DFT (r2SCAN) predicts that monoclinic Au2Sr3P4 (No. 12) has a bare Drude plasma energy of 2.97 eV, a minimum Drude plasma frequency over polarization directions of 1.19 eV, an energy of the lowest-lying plasmon of 13.79 eV, a percentage of solar radiation absorbed by an opaque slab of 59 %, a T_lum (film thickness 10 nm) of 37 % and a spectral width of the hyperbolic regime of 0.39 eV.
r2SCAN+U gives monoclinic TiMnCa2O6 (No. 14) a number of 3d electrons per manganese atom in filled states of 4.8, a manganese 3d band centre (filled states only, valence band top at zero) of -3.68 eV, a number of 3d electrons per titanium atom in filled states of 2.0, a titanium 3d band centre (filled states only, valence band top at zero) of -3.07 eV, a number of 2p electrons per oxygen atom in filled states of 5.1 and an oxygen 2p band centre (filled states only, valence band top at zero) of -2.06 eV.
DFT (r2SCAN) gives cubic PdCo6Y12 (No. 204) an elastic stiffness constant C11 of 69.9 GPa, an elastic stiffness constant C12 of 43.4 GPa and an elastic stiffness constant C44 of 25.8 GPa.
r2SCAN+rVV10 predicts that rhombohedral MnP2S6 (No. 146) has an onset of opposite-spin states below the top of the valence band of 0.02 eV and an energy of the other spin channel's band edge above the conduction band minimum of 0.70 eV.
hybrid DFT (HSE06) gives orthorhombic PbHgRb2 (No. 63) a computed band gap of 0.47 eV.
DFT (r2SCAN) predicts that tetragonal SnAu2Ca2 (No. 127) has a plasma frequency of 4.82 eV, a √⟨v_F²⟩ of 8.09 ×10⁵ m/s, a resistivity–mean free path product (ρλ) of 17.9 ×10⁻¹⁶ Ω m², an ω_p,min of 4.21 eV, a ħω_p (max) of 5.84 eV and a ρλ along the most favorable axis of 12.4 ×10⁻¹⁶ Ω m².
r2SCAN+rVV10 gives La2Ga2Se (R-3m) an elastic stiffness constant C11 of 149 GPa, an elastic stiffness constant C12 of 30.4 GPa, an elastic stiffness constant C13 of 44.7 GPa, an elastic stiffness constant C33 of 104 GPa, an elastic stiffness constant C44 of 59.9 GPa and an elastic stiffness constant C14 of -22.2 GPa.
DFT (r2SCAN) predicts that Eu3Ag2In9 (Immm) has a V_zz at the Ag nucleus of -0.92 ×10²¹ V/m² and an Ag quadrupolar asymmetry parameter η_Q of 0.05.
DFT (r2SCAN) gives tetragonal BiCu4SrP2 (No. 123) an ε_1 at 633 nm of 1.6 and an imaginary permittivity ε″ at 633 nm of 11.
DFT (r2SCAN) predicts that tetragonal Sn2Cu6Ba (No. 123) has an interband ε_2 at 0.5 eV of 70, an interband ε_2 at 0.75 eV of 38, an interband ε_2 at 1 eV of 32, an interband ε_2 at 1.25 eV of 26, an interband ε_2 at 1.5 eV of 22 and an interband ε_2 at 2 eV of 16.
DFT (r2SCAN) predicts that orthorhombic ZrBa3F10 (No. 63) has an elastic stiffness constant C11 of 99.2 GPa, an elastic stiffness constant C12 of 48.2 GPa, an elastic stiffness constant C13 of 51.6 GPa, an elastic stiffness constant C22 of 96.4 GPa, an elastic stiffness constant C23 of 44.0 GPa and an elastic stiffness constant C33 of 99.9 GPa.
r2SCAN+U gives Ba2CuZnCr2F14 (C2/c) an E_form of -3.18 eV per atom.
DFT (r2SCAN) gives hexagonal Al2Pd3Sr (No. 191) a V_zz at the Sr nucleus of 4.09 ×10²¹ V/m², a Sr quadrupolar asymmetry parameter η_Q of 0.00, an absolute value of the nuclear quadrupole coupling constant of strontium of 30.1 MHz, a highest zero-field quadrupole resonance frequency of the Sr nuclei of 5.02 MHz, a V_zz at the Pd nucleus of -6.43 ×10²¹ V/m² and a Pd quadrupolar asymmetry parameter η_Q of 0.22.
r2SCAN+rVV10 shifted to the HSE06 gap predicts that C8H20N14Ni (P-1) has a computed onset–gap separation (E_onset − E_gap) of 0.11 eV, a direct-transition absorption onset at α = 10 × 10⁴ cm⁻¹ of 3.30 eV, an α_dir(589 nm) of 0.00 per μm and an ideal PCE at 0.5 μm absorber thickness (direct transitions only) of 8.4 %.
DFT (r2SCAN) predicts that V8Cr (I4/mmm) has a mean atomic volume of 13.1 Å³ per atom.
DFT (r2SCAN) predicts that Y3Ni7Al2 (R-3m) has an E_form of -0.49 eV per atom.